Calculated properties

crystal & space group & theory & magnetic moment [Bohr magnetons per atom] \\
\hline
BeGeN₂ & I-42d & DFT (r2SCAN) & 0.00 \\